Formula & Symmetry & Theory & Result & observed \\
\hline
ZnCdSeS & Pmm2 & a calculation of effective masses (r2SCAN on HSE06's structure, without spin-orbit coupling) & average hole effective mass 0.53 m0; electron DOS mass 0.14 m0; smallest principal value of the conduction-band effective mass tensor 0.15 m0; effective electron mass mn* in the direction of largest mass 0.15 m0; splitting between the lowest and next conduction bands at the conduction band minimum 2.16 eV; DOS effective mass md* for holes 0.92 m0 & - \\
Zn2LiBO4 & Pc & r2SCAN, averaged at 300 K & average hole effective mass 3.14 m0 & - \\
zirconium triselenide (ZrSe3) & P21/m & r2SCAN+rVV10, averaged at 300 K & average hole effective mass 0.62 m0 & - \\
GaSCl & Pnnm & r2SCAN+D4, averaged at 300 K & average hole effective mass 2.31 m0 & - \\
SmNaSe2 & R-3m & r2SCAN+rVV10, averaged at 300 K & average hole effective mass 1.05 m0 & - \\
CdCaGe2N4 & I-4 & r2SCAN, averaged at 300 K & average hole effective mass 2.08 m0 & - \\
CsMnP & P4/nmm & r2SCAN+rVV10, averaged at 300 K & average hole effective mass 0.87 m0 & - \\
InTe & P63/mmc & r2SCAN+rVV10, averaged at 300 K & average hole effective mass 0.26 m0 & InTe (tetragonal, I4/mcm): hole mass = 0.26 m_e \\
Zn3NaBO5 & P1 & r2SCAN, averaged at 300 K & average hole effective mass 5.06 m0 & - \\
Mn2Ba2Sb2O & P63/mmc & r2SCAN+rVV10, averaged at 300 K & average hole effective mass 0.92 m0 & - \\
CuLi5I3Br3 & P31m & r2SCAN+D4, averaged at 300 K & average hole effective mass 3.43 m0 & - \\
half-Heusler MgLiSb & F-43m & r2SCAN, averaged at 300 K & average hole effective mass 0.48 m0 & - \\
HgMgP2S6 & R3 & r2SCAN+rVV10, averaged at 300 K & average hole effective mass 1.334 m0 & - \\
Cu2BaS2 & I4/mmm & r2SCAN, averaged at 300 K & average hole effective mass 1.54 m0 & - \\
potassium bismuth disulfide (KBiS2) & C2/c & r2SCAN+rVV10, averaged at 300 K & average hole effective mass 1.25 m0 & - \\
WMoSe4 & Pmma & r2SCAN, averaged at 300 K & average hole effective mass 1.02 m0 & - \\
MoAsTeSe & P-3m1 & r2SCAN+D4, averaged at 300 K & average hole effective mass 1.24 m0 & - \\
HfS3 & P21/m & r2SCAN+rVV10, averaged at 300 K & average hole effective mass 0.86 m0 & - \\
InPbIBr2 & P-1 & r2SCAN, averaged at 300 K & average hole effective mass 0.87 m0 & - \\
W2HgS4 & P-6m2 & r2SCAN+rVV10, averaged at 300 K & average hole effective mass 0.73 m0 & - \\
Zn2SrP2 & P-3m1 & r2SCAN, averaged at 300 K & average hole effective mass 0.38 m0 & - \\
SnSr3Se4 & R3m & r2SCAN+rVV10, averaged at 300 K & average hole effective mass 0.16 m0 & - \\
SnSr2SiO6 & Fm-3m & r2SCAN, averaged at 300 K & average hole effective mass 1.73 m0 & - \\
Ga2SiO5 & Pnma & r2SCAN, averaged at 300 K & average hole effective mass 4.03 m0 & - \\